DFT results

Q: What does HSE06 give for a W dopant on an In site neighboring a Sn dopant on an In site in Ga1 In1 O4 Zn1 (P2/m) (cations ordered, sites In with 6 O at a mean 2.19 Å and In with 6 O at a mean 2.19 Å, net moment 1 μB at charge +3 and 2 μB at charge +2, taken in its metastable configuration at charge +2) (remark: the pair isn't bound at some charges; from an extrapolated curve; such values missed their lab check)?
A: The relaxation energy in charge state +2, from the equilibrium geometry of charge state +3 is 0.99 eV and the S (q = +2, from the q = +3 geometry) is 22.